First-principles data

- GaAl3Si2O10 (Cm, #8): PBEsol bulk elastic modulus 220 GPa
- Cd2SnSiP4 (I-4): SevenNet-l3i5 (machine-learned potential) bulk elastic modulus 57 GPa
- NbBa2O4 (I4/mmm, #139): MACE-MPA-0 (machine-learned potential) bulk elastic modulus 80 GPa
- Rh2HfY2 (P4/mbm, #127): MACE-MPA-0 (machine-learned potential) bulk elastic modulus 101 GPa
- ordered TaSe0.75S1.25 (Cm, #8): rVV10 bulk elastic modulus 44 GPa
- Pd4Au5 (I4/mmm): SevenNet-l3i5 (machine-learned potential) bulk elastic modulus 148 GPa
- Sc3SiN (P4/mbm, #127): PET-OMAD-S (machine-learned potential) bulk elastic modulus 119 GPa
- Cd3Mg3SSe5 (Cm, #8): r2SCAN bulk elastic modulus 52 GPa
- Sb2OSSe (C2/m): SevenNet-0+D3(BJ) (machine-learned potential) bulk elastic modulus 32 GPa
- ZrHfSbAs (P-6m2, #187): PBEsol bulk elastic modulus 120 GPa
- Zn2PdAg3Mg2 (Fmmm, #69): PET-OMat-S (machine-learned potential) bulk elastic modulus 82 GPa
- Zr4Hf2Si3 (Amm2, #38): PET-MAD-S 1.6 (machine-learned potential) bulk elastic modulus 118 GPa
- Hg3Cd3S2Se4 (P1, #1): Stillinger-Weber (force field) bulk elastic modulus 56 GPa
- Pt8Mg (I4/mmm, #139): PET-OMAD-S (machine-learned potential) bulk elastic modulus 241 GPa
- Au3Ba2Ge (Pmm2, #25): PBEsol bulk elastic modulus 52 GPa
- FeLaSi3 (I4mm, #107): PET-OMat-S (machine-learned potential) bulk elastic modulus 110 GPa
- TiPSe (Immm, #71): PBEsol bulk elastic modulus 125 GPa
- Cu5Ag (P4/mmm, #123): MACE-MPA-0 (machine-learned potential) bulk elastic modulus 120 GPa
- Mg2GeSi2O8 (C2/m, #12): rigid-ion Morse (force field) bulk elastic modulus 137 GPa
- ordered ScTe0.375Se0.625 (Imm2, #44): PET-MAD-S 1.6 (machine-learned potential) bulk elastic modulus 78 GPa
- CuNi8Co4 (C2/m, #12): PBEsol bulk elastic modulus 228 GPa
- ZrGeO4 (I41/amd): rigid-ion Morse (force field) bulk elastic modulus 234 GPa; vs lab value: ZrGeO4 (I41/a): bulk modulus = 238 GPa
- AcLaBa2O4I2 (Amm2, #38): r2SCAN bulk elastic modulus 36 GPa
- Cu3VSTe3 (R3m): PET-OMAD-S+D3(BJ) (machine-learned potential) bulk elastic modulus 43 GPa